Simulation summary

| compound | case | functional | remark | result |
|---|---|---|---|---|
| P substituting for Si at the (113) twin boundary in C54 TiSi2 | one solute atom per 0.72 nm², with a the shortest axis and c the longest | PBEsol | not checked against measurements; the fracture surfaces are metastable | effect of solute on work of separation, per solute atom, Rice-Wang (positive = cohesion-enhancing, negative = embrittling), ground-state solute site on either fracture surface -0.54 eV |
| Cl at the Σ9 (114)[1-10] symmetric tilt grain boundary in fcc Rh | one solute atom per 1.23 nm² | PBEsol | only its sign in r2SCAN was checked against measurements; the fracture surfaces are metastable | change in ideal work of separation per segregant atom, Rice-Wang thermodynamic model, segregant remaining at its as-fractured site (negative if embrittling) -2.88 eV |
| O at the Σ5 symmetric tilt grain boundary with [001] tilt axis and (210) GB plane in bcc Mo | one solute atom per 0.89 nm² | PBEsol | only its sign in r2SCAN was checked against measurements | effect of solute on work of separation, per solute atom, Rice-Wang (positive = cohesion-enhancing, negative = embrittling), ground-state solute site on either fracture surface -2.18 eV |
| C at the Σ3 (111)[1-10] symmetric tilt grain boundary in fcc Ir | one solute atom per 0.77 nm² | r2SCAN | only its sign was checked against measurements | change in ideal work of separation per segregant atom, Rice-Wang thermodynamic model, segregant remaining at its as-fractured site (negative if embrittling) -0.69 eV; solute-induced change in work of separation, without solute migration to a more stable surface site -0.14 J/m^2 |
| interfacial Zr in the Cu(111)/Ti-TiN(111) coincidence interface (Ti-terminated TiN) | one solute atom per 0.66 nm², matched at 4:3 surface cells, rotated by 30°, TiN strained by -2.4% and -2.4% | PBEsol | the same calculation in r2SCAN missed its lab check; an idealized interface, with no sites tried inside the TiN; the conductor would break within itself first | change in Griffith work of interfacial separation per solute atom (Rice-Wang, negative if embrittling), solute on the TiN fracture surface 0.73 eV |
| W at the coincidence interface of Ru(0001) with Si-terminated 3C-SiC(111) | one solute atom per 0.76 nm², matched at 4:3 surface cells, rotated by 30°, SiC strained by 1.4% and 1.4% | PBEsol | the same calculation in r2SCAN missed its lab check; an idealized interface, with no sites tried inside the SiC; includes a transfer of charge that parted faces wouldn't have | change in Griffith work of interfacial separation per solute atom (Rice-Wang, negative if embrittling), solute on the SiC fracture surface 3.11 eV |
| substitutional C on Si sites at the (114)[1-10] symmetric tilt grain boundary of C11b-WSi2 | one solute atom per 0.82 nm² | RPBE | not checked against measurements | effect of solute on work of separation, per solute atom, Rice-Wang (positive = cohesion-enhancing, negative = embrittling), ground-state solute site on either fracture surface -0.51 eV |
| F at the coincidence-site interface formed by joining Cu(111) to Ru(0001) | one solute atom per 0.72 nm², matched at 13:12 surface cells, rotated by 16.1°, Ru strained by -2.7% and -2.7% | RPBE | the same calculation in r2SCAN missed its lab check; an idealized interface, with no sites tried inside the Ru; the conductor would break within itself first | change in ideal work of separation per segregant atom, Rice-Wang thermodynamic model, segregant on the Ru fracture surface (negative if embrittling) -1.83 eV |
| Cu (fcc) sigma-3 (112)[1-10] symmetric tilt grain boundary containing Mg | one solute atom per 0.63 nm² | RPBE | only its sign in r2SCAN was checked against measurements | effect of solute on work of separation, per solute atom, Rice-Wang (positive = cohesion-enhancing, negative = embrittling), ground-state solute site on either fracture surface -0.15 eV |
| interstitial C at the coincidence interface of B20 CoSi(001) with two sheets of graphene | one solute atom per 0.77 nm², matched at 4:15 surface cells, rotated by 15°, graphene strained by 0.8% and -3% | RPBE+D4 | the same calculation in r2SCAN missed its lab check; an idealized interface, with no sites tried inside the graphene; the interface was relaxed in a higher electronic state; the host has moments that may be an artifact | Rice-Wang strengthening energy per solute atom (negative if embrittling) with the solute on the graphene fracture surface 4.53 eV |
| carbon substituted for silicon at the coincidence interface between silicon-terminated CoSi2(111) and ruthenium (0001) | one solute atom per 0.86 nm², matched at 7:13 surface cells, rotated by 5.2°, Ru strained by 2% and 2% | r2SCAN | this method missed its lab check; an idealized interface, with no sites tried inside the Ru; the conductor would break within itself first | change in ideal work of separation per segregant atom, Rice-Wang thermodynamic model, segregant on the Ru fracture surface (negative if embrittling) -0.59 eV; change in the Griffith work of interfacial separation due to the solute (solute on the Ru fracture surface) -0.11 J/m^2 |
| Ni-substituting Ti at the [001] symmetric tilt Σ5 (310) grain boundary in CsCl-type NiAl | one solute atom per 0.78 nm² | RPBE | not checked against measurements | effect of solute on work of separation, per solute atom, Rice-Wang (positive = cohesion-enhancing, negative = embrittling), ground-state solute site on either fracture surface 0.11 eV |
| H interstitial located at the Sigma 5 (210)[001] symmetric tilt boundary in L12-ordered Al3Sc | one solute atom per 1.12 nm² | r2SCAN | not checked against measurements | change in ideal work of separation per segregant atom, Rice-Wang thermodynamic model, segregant remaining at its as-fractured site (negative if embrittling) -0.59 eV; solute-induced change in work of separation, without solute migration to a more stable surface site -0.08 J/m^2; E_FS^seg (interstitial site in bulk Al3Sc, solute unmoved by the cleavage, negative = binding) -1.06 eV |
| P segregated to the coincidence interface between Mo(001) and TiN(001) | one solute atom per 0.79 nm², matched at 8:9 surface cells, rotated by 45°, TiN strained by -0.7% and -0.7% | RPBE | the same calculation in r2SCAN missed its lab check; an idealized interface, with no sites tried inside the TiN | change in ideal work of separation per segregant atom, Rice-Wang thermodynamic model, segregant on the Mo fracture surface (negative if embrittling) -0.88 eV |
| interfacial F in the Rh(111)/two-layer graphene coincidence supercell | one solute atom per 0.81 nm², matched at 13:16 surface cells, rotated by 13.9°, graphene strained by -1.6% and -1.6% | RPBE+D4 | the same calculation in r2SCAN missed its lab check; an idealized interface, with no sites tried inside the graphene | Rice-Wang strengthening energy per solute atom (negative if embrittling) with the solute on the graphene fracture surface 0.74 eV |
| Sn at the Cu(111)/α-quartz SiO2(0001) coincidence interface with O-terminated SiO2 | one solute atom per 0.66 nm², matched at 4:1 surface cells, rotated by 0°, SiO2 strained by 2.8% and 2.8% | PBEsol | the same calculation in r2SCAN missed its lab check; an idealized interface, with no sites tried inside the SiO2; the conductor would break within itself first; the bare oxygen-rich face may have a lower form | change in ideal work of separation per segregant atom, Rice-Wang thermodynamic model, segregant on the Cu fracture surface (negative if embrittling) -1.06 eV |
| H at the Σ7 (21-30)[0001] symmetric tilt grain boundary in hcp Ru | one solute atom per 0.61 nm² | RPBE | only its sign in r2SCAN was checked against measurements; the host has moments that may be an artifact | effect of solute on work of separation, per solute atom, Rice-Wang (positive = cohesion-enhancing, negative = embrittling), ground-state solute site on either fracture surface -0.58 eV |
| N segregant at the coincidence interface between Rh(111) and β-Si3N4(0001) | one solute atom per 1.56 nm², matched at 25:3 surface cells, rotated by 30°, Si3N4 strained by 2% and 2% | r2SCAN | this method missed its lab check; an idealized interface, with no sites tried inside the Si3N4; the host has moments that may be an artifact; may not be fully relaxed; includes a transfer of charge that parted faces wouldn't have | change in Griffith work of interfacial separation per solute atom (Rice-Wang, negative if embrittling), solute on the Si3N4 fracture surface 1.33 eV; change in work of separation per unit area, solute on the Si3N4 fracture surface 0.14 J/m^2 |
| C at the coincidence interface of Ir(111) with Ti(0001) | one solute atom per 1.02 nm², matched at 16:13 surface cells, rotated by 13.9°, Ti strained by 2.7% and 2.7% | PBEsol | the same calculation in r2SCAN missed its lab check; an idealized interface, with no sites tried inside the Ti; the interface's composition is only metastable; a lower structure may exist; the conductor would break within itself first | change in ideal work of separation per segregant atom, Rice-Wang thermodynamic model, segregant on the Ir fracture surface (negative if embrittling) 0.20 eV |
| Zn at the Cu(111)‖3C-SiC(111) coincidence interface, SiC being Si-terminated | one solute atom per 0.72 nm², matched at 13:9 surface cells, rotated by 13.9°, SiC strained by -1.4% and -1.4% | PBEsol | the same calculation in r2SCAN missed its lab check; an idealized interface, with no sites tried inside the SiC; the conductor would break within itself first | change in ideal work of separation per segregant atom, Rice-Wang thermodynamic model, segregant on the Cu fracture surface (negative if embrittling) -0.25 eV |
| interfacial Pd in the coincidence cell of Cu(111) on Ta-terminated trigonal Ta2N(0001) | one solute atom per 0.72 nm², matched at 13:9 surface cells, rotated by 13.9°, Ta2N strained by -1.2% and -1.2% | RPBE | the same calculation in r2SCAN missed its lab check; an idealized interface, with no sites tried inside the Ta2N; the conductor would break within itself first | change in Griffith work of interfacial separation per solute atom (Rice-Wang, negative if embrittling), solute on the Ta2N fracture surface -0.53 eV |
| interstitial O at the coincidence interface of Si-terminated NiSi2(111) with Ti-terminated TiN(111) | one solute atom per 0.88 nm², matched at 7:12 surface cells, rotated by 10.9°, TiN strained by -2.8% and -2.8% | PBEsol | the same calculation in r2SCAN missed its lab check; an idealized interface, with no sites tried inside the TiN; the conductor would break within itself first | change in Griffith work of interfacial separation per solute atom (Rice-Wang, negative if embrittling), solute on the TiN fracture surface -2.53 eV |
| H at the coincidence interface of Al(111) with Al2-terminated α-Al2O3(0001) | one solute atom per 0.83 nm², matched at 3:1 surface cells, rotated by 30°, Al2O3 strained by 2.8% and 2.8% | RPBE | the same calculation in r2SCAN missed its lab check; an idealized interface, with no sites tried inside the Al2O3; the interface's composition is only metastable; the fracture surfaces are metastable; the conductor would break within itself first | change in Griffith work of interfacial separation per solute atom (Rice-Wang, negative if embrittling), solute on the Al2O3 fracture surface -1.04 eV |
| interfacial Cu in the Rh(111)/Ti-TiN(111) coincidence interface (Ti-terminated TiN) | one solute atom per 1.00 nm², matched at 16:13 surface cells, rotated by 13.9°, TiN strained by -0.4% and -0.4% | r2SCAN | this method missed its lab check; an idealized interface, with no sites tried inside the TiN; the conductor would break within itself first | change in Griffith work of interfacial separation per solute atom (Rice-Wang, negative if embrittling), solute on the TiN fracture surface 0.15 eV; change in work of separation per unit area, solute on the TiN fracture surface 0.02 J/m^2 |